DFT results

HSE06 gives interstitial carbon near the interfaces of SiO2 on the polar basal faces of 4H-SiC (3.3 Å into the amorphous SiO2 from interface 1, the Si face, (0001), of 4H-SiC against SiO2, bonded to 1 O + 1 Si at charge +2, bonded to 1 O + 2 Si at charge -2) (remark: one site in one model; includes a wider rearrangement of the stack; this method missed its lab check; includes rebonding) a vertical level above valence band of 4H-SiC (charge +2 to +1) of 2.75 eV, a relaxation energy after the vertical transition (charge +2 to +1) of 2.46 eV and a mass-weighted displacement ΔQ between the charge states (+2/+1) of 18.1 amu^½ Å.